Computed values

When an O vacancy in amorphous In-Ga-Zn oxide (In:Ga:Zn = 3:2:1) (174-atom sample no. 1, Fermi level at the conduction band minimum, against ½O2) is calculated with DD-PBE0 (remark: a learned potential made the glass; not checked against measurements; the highest saddle's energy is only estimated), the E_form,min + E_mig (long-range), charge +2 is 4.35 eV.
We ran HSE06 hybrid DFT on H interstitial defect in amorphous InGaZnO4 (structure 1, 168 atoms per cell, E_F = E_C, μ = ½E(H2)) (remark: a learned potential made the glass; the activation energy is too high, to judge by measurements; the highest saddle's energy is only estimated) and found that its E_form,min + E_mig (long-range), charge +1 is 0.37 eV.
When V_O in a-In-Ga-Zn-O (In:Ga:Zn = 1:3:2) (structure 2, 168 atoms per cell, E_F = E_C, μ = ½E(O2)) is calculated with r2SCAN meta-GGA (remark: a learned potential made the glass; not checked against measurements), the E_form,min + E_mig (long-range), charge +2 is 4.18 eV.
We ran r2SCAN meta-GGA on H_i in a-In-Ga-O (In:Ga = 3:1) (structure 7, 180 atoms per cell, E_F = E_C, μ = ½E(H2)) (remark: a learned potential made the glass; the activation energy is too high, to judge by measurements) and found that its E_form,min + E_mig (long-range), charge +1 is -0.12 eV.
When H interstitial in amorphous In-Ga-Zn-O (In:Ga:Zn = 1:4:1) (structure 7, 174 atoms per cell, E_F = E_C, μ = ½E(H2)) is calculated with HSE06 (relaxed in HSE06) (remark: a learned potential made the glass; the activation energy is too high, to judge by measurements), the E_form,min + E_mig (long-range), charge +1 is 0.64 eV.
We ran HSE06 (relaxed in HSE06) on H interstitial in amorphous In-Ga-Zn-O (In:Ga:Zn = 1:2:1) (structure 8, 171 atoms per cell, E_F = E_C, μ = ½E(H2)) (remark: a learned potential made the glass; the activation energy is too high, to judge by measurements) and found that its E_form,min + E_mig (long-range), charge +1 is 0.63 eV.
When V_O in a-In-Ga-Zn-O (In:Ga:Zn = 3:1:2) (average over samples, Fermi energy at the conduction band bottom, with respect to ½O2) is calculated with DD-PBE0 (remark: a learned potential made the glass; not checked against measurements), the E_form,min + E_mig (long-range), charge +2 is 3.66 eV.
When H_i in a-In-Zn-O (In:Zn = 2:1) (structure 8, 168 atoms per cell, E_F = E_C, μ = ½E(H2)) is calculated with r2SCAN meta-GGA (remark: a learned potential made the glass; the activation energy is too high, to judge by measurements; corrected for the glass's own relaxation), the E_form,min + E_mig (long-range), charge +1 is -0.38 eV.
We ran HSE06 hybrid DFT on vacant O site in amorphous Ga–Zn oxide (Ga:Zn = 1:1) (structure 8, 162 atoms per cell, E_F = E_C, μ = ½E(O2)) (remark: a learned potential made the glass; not checked against measurements) and found that its E_form,min + E_mig (long-range), charge +2 is 4.99 eV.
We ran r2SCAN meta-GGA on H_i in a-Ga-Zn-O (Ga:Zn = 5:1) (structure 4, 174 atoms per cell, E_F = E_C, μ = ½E(H2)) (remark: a learned potential made the glass; the activation energy is too high, to judge by measurements) and found that its E_form,min + E_mig (long-range), charge +1 is 0.91 eV.
We ran DD-PBE0 on interstitial H in amorphous In-Ga oxide (In:Ga = 1:5) (180-atom sample no. 6, Fermi level at the conduction band minimum, against ½H2) (remark: a learned potential made the glass; the activation energy is too high, to judge by measurements) and found that its E_form,min + E_mig (long-range), charge +1 is 1.38 eV.
We ran DD-PBE0 on vacant O site in amorphous In–Ga oxide (In:Ga = 2:1) (structure 1, 180 atoms per cell, E_F = E_C, μ = ½E(O2)) (remark: a learned potential made the glass; not checked against measurements) and found that its E_form,min + E_mig (long-range), charge +2 is 3.37 eV.